First-principles data

## amorphous form of InGaZnO4, In atom (neighbours O at 2.13, 2.14, 2.19, 2.27, 2.30 and 2.34 Å; nearest metal Zn at 3.09 Å; 4.17 Å from the defect) at interstitial H (charge 0; as H on metal; nearest metals Zn at 1.6 Å, In at 2.0 Å, Zn at 2.5 Å, Zn at 2.7 Å and Ga at 3.0 Å)
LAK on r²SCAN geometries results
remark: a learned potential made the glass; the structure isn't a minimum in HSE06; the isotropic part lacks core polarization; this form is never the stable one in HSE06
isotropic hyperfine constant A_iso of ¹¹⁵In: -22.5 MHz
smallest-magnitude principal value of the ¹¹⁵In hyperfine tensor: -21.4 MHz
principal value of A(¹¹⁵In) with the second-largest magnitude: -22.7 MHz
principal hyperfine parameter Aii of ¹¹⁵In (largest in magnitude): -23.5 MHz

## rock-salt columbium carbide, cell and coordinates from the r²SCAN meta-GGA
r²SCAN + Boltzmann transport with a constant mean free path results
remark: this method missed its lab check
295 K ordinary Hall coeff. (low field, − for electrons, + for holes): -0.910 ×10⁻¹⁰ m³/C

## V_O near the SiO2/4H-SiC(11-20) interface, 4.9 Å into the amorphous SiO2 from interface 1, at a site bonded to 2 Si, Fermi level at the VBM of 4H-SiC, against O2 molecules
r²SCAN results
remark: one site in one model; not checked against measurements
E_form(q = +1): 5.38 eV
E_form(q = 0): 5.69 eV

## polar orthorhombic (Pca21) ZrO2 with Ga on 12.5% of the cation sites and F on 6.25% of the anion sites, σ = 0, Zr28Ga4O60F4 SQS (one configuration), monodomain, direction 1 = longest axis, direction 3 = +P defined from the fluorite structure
HSE results
remark: not checked against measurements; uncertain, as one strain is very soft; functionals disagree widely
d33: 2.3 pm/V

## dissociation step *RhCl(PF3)2 → *RhCl(PF3) + *PF3 on the (110) facet of RhAl terminated by both Al and Rh
rev-vdW-DF2 results
remark: this method puts whole depositions too far uphill
ΔrE for separately adsorbed species: -0.97 eV

## bare β-Si3N4(0001), intact adsorbed BCl3, coverage 0.67 per nm²
r²SCAN on r²SCAN+rVV10 geometries results
remark: the surface is metastable, as it has a lower form; at best metastable, as a reacted form is lower
change in vacuum level on adsorption (after minus before): -0.61 eV

## a-SiO2 with free OH groups (restructured, HF uptake of 2.8 molecules nm⁻²), cell area 1.45 nm²
r²SCAN+rVV10 results
remark: a rebuilt layer, which a real surface needn't reach; one patch of a glass that a learned potential made
initial-state mean Bader charge of the surface oxygen atoms that go on to bond 1 added H: -1.67 e
avg. Bader partial charge, surface O carrying 1 added H, after modification: -1.47 e
average initial length of the O–Si back bonds left unbroken by the modification, for surface O atoms that bond to 1 added H: 1.629 Å
average backbond length to Si after the modification for surface O bound to 1 of the added H (intact backbonds only): 1.606 Å

## polar orthorhombic (Pca21) HfO2 with Ni on 6.25% of the cation sites and compensating vacancies on 3.12% of the O sites, stress-free, one quasi-random Hf30Ni2O62 cell, single domain, axis 1 the long one and 3 along the polarization as counted from fluorite
GGA-PBEsol results
remark: not checked against measurements
d33: -1.1 pm/V
d31: -1.6 pm/V
d32: -1.9 pm/V
d15: -1.0 pm/V
d24: 8.1 pm/V
piezoelectric strain coefficient d33,f of a laterally clamped film, along c: -2.28 pm/V

## clean TiN(100) surface, C atom (in C3H7Cl2Si; bonded to 3 H and C) of reacted Si(nPr)Cl3 (split into C3H7Cl2Si (on Ti) and Cl (on Ti)), surface concentration Γ = 0.86 nm⁻²
r²SCAN ΔSCF on r²SCAN+rVV10 geometries results
remark: not checked against measurements; other products may be lower
core-level C 1s binding-energy shift (relative to C bonded to 3 H and C in gaseous Si(nPr)Cl3, after adding the adsorbate-free surface's work function): -2.70 eV
initial-state part of the C 1s shift (relative to C bonded to 3 H and C in gaseous Si(nPr)Cl3, after adding the adsorbate-free surface's work function): -0.87 eV
final-state (screening) part of the C 1s shift (relative to C bonded to 3 H and C in gaseous Si(nPr)Cl3, after adding the adsorbate-free surface's work function): -1.83 eV

## perovskite phase of CaGeO3, stress-free Pnma structure, pseudocubic axes a ≤ b ≤ c, single domain, 0 K, constant strain
GGA-PBEsol results
lowest principal value of the static dielectric constant κ: 18.5
intermediate principal static dielectric constant: 20.0
static dielectric constant κ along the highest-permittivity principal axis: 20.1

## short-circuited CoSi2(110)/wurtzite AlN(0001)/CoSi2(110) capacitor, 8 cation planes thick, fluorite-type CoSi2 strained to fit the film, abrupt single-domain model, planes counted from the interface that the polarization points away from
r²SCAN+rVV10 results
remark: not checked against measurements
average cation charge from Bader analysis in cation layer 7: 2.40 e
average cation charge from Bader analysis in cation layer 8: 2.28 e

## cubic diindium trioxide, Ru-on-In substitution (RuIn), q = +2, S = 3/2, 6-fold coordinated In site with a mean O–In distance of 2.18 Å, approximate S6 symmetry
PBEsol on HSE06 geometries results
combined contribution of all indium atoms to the net spin magnetisation: 0.10 electrons
combined contribution of all oxygen atoms to the net spin magnetisation: 1.02 electrons
combined contribution of all ruthenium atoms to the net spin magnetisation: 1.88 electrons

## cleavage of the Si–Si bond in the Si cluster model SiH2F-SiH3 by aqueous OH⁻, 3 additional explicit H₂O, etchant at 1 mol L⁻¹, associative reaction path
LC-ωPBE-D3(BJ)/SMD//B3LYP-D4 results
remark: this method missed its lab check; in ωB97M-V/SMD it lies below a neighboring minimum, so is no barrier from that side
free energy of the H-transfer transition state TS3 relative to the isolated reactants at 25 °C: 7.7 kJ mol⁻¹

## amorphous In-Ga-Zn-O (In:Ga:Zn = 5:1:6), O atom (neighbours Ga at 1.87 Å (which has 4 O), Zn at 2.06 Å (4 O), In at 2.16 Å (6 O), In at 2.26 Å (5 O)), quenched structure 2, no defects, broadening of 1 eV, energy axis shifted so the ZnO peak matches experiment
r²SCAN with a full core hole results
remark: such values missed their lab check; a learned potential made the glass
O K-edge absorption threshold (taken at a cross-section of 0.25 Mb): 532.14 eV
O K-edge XAS intensity-weighted average energy (IWAE, 528–548 eV): 538.77 eV
O K-edge NEXAFS peak position (1st of 3): 534.6 eV
energy position of oxygen K-edge XANES peak 2 of 3: 536.4 eV
hν at O K-edge XAS peak 3 of 3: 538.8 eV

## amorphous Ga2O3, O atom (bonded to 3 Ga; 2.99 Å from the defect) at interstitial H (charge +1; as a hydroxyl; nearest metals Ga at 2.4 Å, Ga at 2.5 Å, Ga at 2.8 Å, Ga at 3.3 Å and Ga at 3.3 Å)
r²SCAN results
remark: such values missed their lab check; a learned potential made the glass; includes a lasting rearrangement of the glass
¹⁷O QCC (C_Q): 5.87 MHz
ηQ: 0.54

## 3C-SiC (space group F-43m) doped with 3.0×10²¹ cm⁻³ P occupying 6.25% of the Si sites, neutral dopants in a periodic supercell, undoped r2SCAN lattice parameters, without SOC
TASK on r²SCAN geometries results
remark: not checked against measurements
EF relative to the CB edge (undoped host, rigid bands, equal number of added electrons): 1.031 eV
density of states at EF with the host bands unperturbed and EF shifted to give the same electron concentration: 5.2e+21 per eV per cm³

## amorphous In-Ga-Zn-O (In:Ga:Zn = 3:2:1), Zn atom (neighbours O at 1.94, 1.99, 2.03 and 2.03 Å; nearest metal Ga at 3.02 Å; 2.9 Å from the defect) at an O vacancy (charge +2; the missing O was bonded to 3 In and 1 Ga; nearest metals Ga at 2.1 Å, In at 2.3 Å, In at 2.4 Å, In at 2.8 Å and Zn at 2.9 Å)
LAK on r²SCAN geometries results
remark: such values missed their lab check; a learned potential made the glass; includes a lasting rearrangement of the glass
C_Q(⁶⁷Zn): 21.5 MHz
ηQ: 0.63

## Si4O5N2/Si(001), Si dangling bond (backed by three Si, a model of the Pb1 centre) near the interface, 1.0 Å into the Si from interface 2, total charge +1, reaction: Si-H + H on an anion → bare Si + H2
HISS + transition-state theory with a kT/h prefactor results
remark: one path at one site in one model; the H2 is bound to the site; the same calculation in HSE06 missed its lab check
lg(kf/s⁻¹), ZPE-corrected, at 125 °C: 6.4
lg(kf/s⁻¹), ZPE-corrected, at 400 °C: 9.3

## elemental ruthenium (Ru) (space group P63/mmc), free-standing (0001) nanofilm (thickness 0.64 nm), 3 monolayers
RPBE on rescaled r²SCAN geometries results
remark: not checked against measurements
formation energy per atom relative to the parent bulk crystal at 0 K: 0.624 eV per atom
effective surface energy γ_eff at 0 K (excess energy per nominal area): 2.31 J/m^2

## the gas-phase reaction Cr(C6H6)(CO)3 → Cr(CO)3 + C6H6
a collision-limit estimate on PBE0-D3(BJ) results
remark: not checked against measurements; a ground state's spin is unsure
log10 of an upper bound on the high-pressure rate constant in s⁻¹ at 200 °C: -7.7
log10 of an upper bound on the high-pressure rate constant in s⁻¹ at 300 °C: -2.7
log10 of an upper bound on the high-pressure rate constant in s⁻¹ at 400 °C: 0.9

## the gas-phase reaction SnEt4 + HF → SnEt3F + C2H6
transition-state theory on PBE0-D3(BJ) results
remark: not checked against measurements; the barrier from the reactants' complex may be much higher
log10(k_obs/s⁻¹) under pseudo-first-order conditions, 100 Pa co-reactant, 200 °C: -5.6
log10(k_obs/s⁻¹) under pseudo-first-order conditions, 100 Pa co-reactant, 300 °C: -4.1
log10(k_obs/s⁻¹) under pseudo-first-order conditions, 100 Pa co-reactant, 400 °C: -3.0

## 3C-gallium monophosphide, Ga self-interstitial (Ga_i), charge +1, atom: Ga with 4 Ga at 2.57 Å and 6 P at 2.75 to 2.76 Å, part of the defect
r²SCAN ΔSCF results
remark: such values missed their lab check, which had only other elements
ΔBE(Ga 2p) vs. defect-free bulk: 0.17 eV
initial-state term of ΔEB(Ga 2p) (defective minus perfect crystal): 0.24 eV
core-hole screening component of the gallium 2p XPS chemical shift vs. the defect-free crystal: -0.07 eV

## single N atom inserted into amorphous WN, averaged over supercells, no ZPE correction
RPBE on rescaled r²SCAN geometries results
remark: not checked against measurements; a cell of the glass isn't fully settled; a saddle's energy may be too low, if the glass itself settled; one hop may have a higher saddle; leaves out a cell with no converged saddle; exchange with the host's own atoms wasn't searched, and may be easier; for H in metallic glasses such barriers are mostly above the measured ones; a learned potential made the glass
energy barrier to permeation per permeating atom measured from gas-phase N2: 2.46 eV
diffusion activation energy: 2.53 eV

## S substituting for Si at the coincidence interface of C54 TiSi2(001) with Ti-terminated TiN(111), one solute atom per 1.38 nm², matched at 7:19 surface cells, rotated by 4.2°, TiN strained by -3.1% and -3.6%, with a the shortest axis and c the longest
GGA-PBEsol results
remark: the same calculation in r2SCAN missed its lab check; an idealized interface, with no sites tried inside the TiN; the host has moments that may be an artifact; the interface was relaxed in a higher electronic state; the conductor would break within itself first
solute-induced change in the work of separation per solute atom in the Rice-Wang model, solute on the TiN side after fracture (negative = embrittling): -1.12 eV

## monoclinic hafnium(IV) oxide (space group P21/c), vacancy–Si complex (VHf–SiHf), charge -3, spin 1/2, about C1 symmetry, nucleus: O with 3 Hf at 2.05 to 2.15 Å, 2.56 Å from the atom with the most spin
HSE results
¹⁷O A-tensor eigenvalue of smallest magnitude: -3.12 MHz
oxygen-17 hyperfine interaction tensor eigenvalue with the middle absolute value: -3.51 MHz
largest-magnitude principal value of the ¹⁷O hyperfine tensor: -38.6 MHz
core spin-polarisation contribution to A_iso(¹⁷O): 9.73 MHz

## As substituting for Si at the coincidence interface of B20 CoSi(001) with Ta-terminated WC-type TaN(0001), solute coverage 1 atom per 1.54 nm², 8:21 coincidence cell, 0° rotation, TaN strained -0.5% and -1.5%
RPBE results
remark: the same calculation in r2SCAN missed its lab check; an idealized interface, with no sites tried inside the TaN; the interface was relaxed in a higher electronic state; the host has moments that may be an artifact; the conductor would break within itself first
solute-induced change in the work of separation per solute atom in the Rice-Wang model, solute on the TaN side after fracture (negative = embrittling): -1.02 eV

## Σ11 (77-1)/(-5-57)[1-10] asymmetric tilt grain boundary in diamond-cubic C
GGA-PBEsol results
remark: not checked against measurements; a lower structure may exist
work of separation, W_sep: 7.30 J/m^2

## gas-phase reaction Sc2Br6 → 2 ScBr3
PBE0-D3(BJ) results
remark: not checked against measurements
ΔH_diss at 298 K: 191.2 kJ mol⁻¹
reaction entropy change, ΔSr, at 298 K and 1 bar: 179 J/(mol K)

## isolated system of one neutral bromine atom and one neutral osmium atom, lowest potential curve found, separated-atom asymptote set to zero
scalar-relativistic MP2 results
remark: not checked against measurements
pair interaction energy at an interatomic distance of 0.5 Å: 3137.0 eV
pair interaction energy at an interatomic distance of 0.6 Å: 1638.6 eV
pair interaction energy at an interatomic distance of 0.7 Å: 921.4 eV
pair interaction energy at an interatomic distance of 0.8 Å: 551.2 eV
pair interaction energy at an interatomic distance of 0.9 Å: 340.7 eV
pair interaction energy at an interatomic distance of 1 Å: 213.2 eV

## LiZnGe (space group P-6m2), cell and coordinates from the r²SCAN meta-GGA
LAK results
ballistic conductance per unit area across the (0001) plane: 0.203 ×10¹⁵ S/m²
ballistic conductance per unit area across the (10-10) plane: 0.345 ×10¹⁵ S/m²
ballistic conductance per unit area across the (11-20) plane: 0.338 ×10¹⁵ S/m²
ballistic conductance per unit area across the (10-11) plane: 0.328 ×10¹⁵ S/m²

## amorphous Ga-Zn oxide (Ga:Zn = 5:1), O atom (bonded to 2 Ga and 1 Zn; 2.88 Å from the defect) at an O vacancy holding one H (charge +1; as H on metal; the missing O was bonded to 3 Ga; nearest metals Ga at 2.0 Å, Ga at 2.4 Å, Ga at 2.5 Å, Ga at 3.1 Å and Zn at 3.5 Å)
LAK on r²SCAN geometries results
remark: such values missed their lab check; a learned potential made the glass
¹⁷O QCC (C_Q): 4.82 MHz

## an isolated pair of neutral O and Ni atoms, lowest electronic state found, relative to the separate atoms
scalar-relativistic PBE0 results
remark: not checked against measurements
pair interaction energy at an interatomic distance of 0.125 Å: 10763.7 eV
pair interaction energy at an interatomic distance of 0.15 Å: 7770.7 eV
pair interaction energy at an interatomic distance of 0.2 Å: 4398.0 eV
pair interaction energy at an interatomic distance of 0.25 Å: 2722.5 eV
pair interaction energy at an interatomic distance of 0.3 Å: 1812.3 eV
pair interaction energy at an interatomic distance of 0.35 Å: 1264.0 eV